Simulation summary

| compound | space group | case | theory | remark | result |
|---|---|---|---|---|---|
| Ga3InS8Sr2 | P222, No. 16 | - | HSE06 hybrid DFT | - | cell volume per atom 24.4 Å³ per atom |
| Al6Ir5Rh(010) slab | Cmmm, No. 65 | 6.3 Å thick film | MS0 | - | workfunction 5.10 eV |
| Rh2NiGe | Fm-3m | (110) surface, 6.2 Å film | DFT (PBEsol) | - | surface formation energy 1.81 J m⁻² |
| Ba2CuSn4Zn3 | P-4m2, No. 115 | neutral Zn vacancy (5-fold site), 30-atom cell, chemical potentials of the pure elements | SevenNet-0 (machine-learned potential) | - | ΔEf 0.50 eV |
| Al3PtSi2Y3 | P-62m, No. 189 | neutral Y antisite on the Al site, cell size N_atoms = 27 | r2SCAN meta-GGA | - | DOS near EF (about ±0.4 eV) 0.386 states/eV per atom |
| CdK2O4Pb | P2/m, No. 10 | - | mBEEF | - | heat of formation -1.38 eV per atom |
| CGe4Sn3 | P3m1, No. 156 | neutral C vacancy, cell size N_atoms = 32 | r2SCAN meta-GGA | doubtful: a label or description may not fit the structure that was computed | average outward movement of the atoms coordinating the defect site -1.334 Å |
| Ba2Ti5O9 | P4/mmm | neutral O vacancy (site 3 of 4), 32-atom cell | r2SCAN meta-GGA | - | average outward movement of the atoms coordinating the defect site 0.176 Å; max. displacement of host atoms 0.188 Å |
| Al6Ni5Pt | P4/mmm, No. 123 | neutral Al vacancy (site 2 of 3), 48-atom cell, chemical potentials of the pure elements | r2SCAN+rVV10 | - | ΔEf 1.94 eV |
| AgMo7 | P4/mmm, No. 123 | neutral Mo vacancy (site 3 of 3), cell size N_atoms = 32 | DFT (PBEsol) | - | DOS near EF (about ±0.4 eV) 0.873 states/eV per atom |
| Ru2CoAgAl4 | R-3m | neutral Ru-on-Ag antisite, 32-atom cell, from the pure elements | HSE06 hybrid DFT | doubtful: it includes the strain energy of another functional's geometry | ΔEf -3.16 eV |
| InAl2As2Sb | P3m1 | Zn substituting for In (next to 1 As and 3 Sb), 1 in 8 | N12 | doubtful: it includes the strain energy of another functional's geometry | energy of substitution -0.53 eV |